r2SCAN meta-GGA gives Al2As4BGa [Cm, no. 8] (+2.4% strain along the [100] axis, no transverse cell relaxation) a mean nearest-neighbour distance of 2.299 angstrom, a shortest As–neighbor distance in the first coordination shell of 2.172 angstrom and a maximum first-shell As–neighbour separation r_max of 2.520 angstrom.